Calculated properties

When an O atom (in O2Ru; bonded to Ru, and to Si of the surface) of reacted RuO4 (split into ORu (on Si) and 3 × O (on Si)) on Si(100)-(2×1) with every dimer capped by one NH2 and one H, the NH2 groups aligned on one side of the row (coverage 0.85 per nm²) is calculated with r2SCAN+rVV10 (remark: other products may be lower), the r(O-Ru) is 2.13 Å, the interatomic distance of the O-Si bond (adsorbate to substrate) is 1.63 Å and the Δz above the uppermost heavy atom of the adsorbate-free surface is -0.8 Å.